DFT results

| Crystal | Symmetry | System | Method | Remark | Result |
|---|---|---|---|---|---|
| Ti<sub>2</sub>FePtSb<sub>2</sub> | I-42d, #122 | (110) surface plane, 4.3 Å thick film | HISS | - | theoretical band gap 1.11 eV |
| TiTaNiAu | P4mm | Cu substituting for Ni, 1 in 8 | r²SCAN | - | ΔE<sub>sub</sub> 0.50 eV |
| SrRh<sub>2</sub>Zn<sub>2</sub> | I4/mmm, #139 | (100) surface plane, 6.4 Å thick film | PBEsol | - | electronic density of states near the Fermi level (within about 0.2 eV) 0.935 states/eV per atom |
| HfCrSi | Pnma, #62 | (100) surface plane, 13.3 Å thick film | PBEsol | - | surface energy per unit area 3.12 J m⁻² |
| VSn<sub>2</sub>Pt<sub>2</sub>Se<sub>10</sub> | P-3m1, #164 | neutral vanadium self-interstitial, 45 atoms/cell | HSE12 | - | net spin magnetisation per cell 8.035 μB; maximum atom-resolved spin moment 2.180 μB |
| Pb<sub>2</sub>OF<sub>2</sub> | P4<sub>2</sub>/nmc, #137 | (100) surface plane, 12.3 Å thick film | HSE06 | - | ionization energy 7.05 eV |
| CuSn<sub>4</sub> | P4/nbm, #125 | - | PET-OMat-S (machine-learned potential) | - | elastic stiffness constant C<sub>44</sub> 11.41 GPa; isotropic Poisson ratio (VRH) 0.336; polycrystalline longitudinal sound velocity 3.043 km/s; shear sound speed (polycrystalline) 1.511 km/s; Debye temperature Θ<sub>D</sub> from the average sound velocity 173.9 K |
| GaAlBAs3 | Imm2 | (100) surface, 3.8 Å film | r²SCAN | - | theoretical band gap 1.48 eV |
| PtV<sub>2</sub>Te<sub>6</sub> | - | neutral tellurium monovacancy (v<sub>Te</sub>) (next to 1 Pt and 2 V) in a sheet, pure-element reservoirs, 27-atom supercell | PBEsol | - | formation energy E<sub>f</sub> 1.42 eV |
| Zr<sub>3</sub>Co<sub>2</sub>Cu<sub>3</sub> | P31m, #157 | neutral interstitial carbon (C<sub>i</sub>), 24 atoms/cell | r²SCAN | - | electronic density of states near the Fermi level (within about 0.4 eV) 0.694 states/eV per atom |
| Hf<sub>15</sub>Te<sub>10</sub>Br<sub>2</sub> | Cm, #8 | dopants close together | r2SCAN+rVV10 | - | electronic density of states near the Fermi level (within about 0.4 eV) 0.487 states/eV per atom |
| alpha-RbN3 | I4/mcm | - | HSE06 | - | V/N 19.3 A^3/atom |
| LiCu<sub>2</sub>TaSe<sub>4</sub> | P-42m, #111 | - | HSE06 | doubtful | directionally averaged hole effective mass (harmonic mean) 0.743 m_e |
| Rb2RuCl5Br | I4mm, #107 | (100) slab, 3.5 Å film | HSEsol | - | maximum atom-resolved spin moment 1.548 μB |
| Nb<sub>5</sub>Mo<sub>3</sub> | P4/mmm, #123 | (110) surface plane, 11.3 Å thick film | HSE06 | - | work function 4.58 eV |
| Sr<sub>2</sub>CaMg<sub>3</sub> | P4/mmm, #123 | (110) surface plane, 8.6 Å thick film | r²SCAN | - | average nearest-neighbor distance ⟨d<sub>NN</sub>⟩ 3.457 Å; film thickness measured between the outermost atomic centers 5.945 Å; shortest interatomic distance 3.327 Å |